First-principles data

Task: estimate the SevenNet-0 (machine-learned potential) result for tetragonal MnW$_4$ (No. 87).
Answer: incompressibility 296 GPa

Task: estimate the MACE-MPA-0 (machine-learned potential) result for orthorhombic Pt$_2$Ca$_2$Ge (No. 43).
Answer: incompressibility 65 GPa

Task: estimate the GGA-PBEsol result for tetragonal RhCuLaGe$_2$ (No. 119).
Answer: incompressibility 118 GPa

Q: What does r²SCAN give for orthorhombic ordered Cs$_2$AuAs$_{0.5}$P$_{0.5}$ (No. 38)?
A: The incompressibility is 19 GPa.

Task: estimate the PET-OMat-S (machine-learned potential) result for orthorhombic ordered Mg$_{0.5}$Zn$_{0.5}$Se$_{0.125}$Te$_{0.875}$ (No. 25).
Answer: incompressibility 39 GPa

Task: estimate the GGA-PBEsol result for hexagonal Rh$_2$Cr (No. 194).
Answer: incompressibility 280 GPa

Task: estimate the GGA-PBEsol result for IrCo (I41/amd).
Answer: incompressibility 313 GPa

Q: What does PET-MAD-S 1.6 (machine-learned potential) give for In6Ga2PNAs6 (P1)?
A: The incompressibility is 64 GPa.

Q: What does GGA-PBEsol give for rhombohedral ZnCN$_2$ (No. 166)?
A: The incompressibility is 124 GPa.

Task: estimate the GGA-PBEsol result for trigonal ZnCuO$_2$ (No. 156).
Answer: incompressibility 147 GPa

Q: What does MACE-MPA-0 (machine-learned potential) give for monoclinic Sn$_3$Mn$_2$O$_8$ (No. 12)?
A: The incompressibility is 113 GPa.

Q: What does PET-OMat-S+D3(BJ) (machine-learned potential) give for tetragonal Al$_{10}$As$_8$BiP (No. 81)?
A: The incompressibility is 71 GPa.